Measurements on Ga2O3 (C2/m) find a smallest direct gap of 4.76 eV (β, monoclinic). With DFT-LDA, we obtain for β-Ga$_2$O$_3$ (C2/m, monoclinic) a calculated smallest direct gap of 2.223 eV.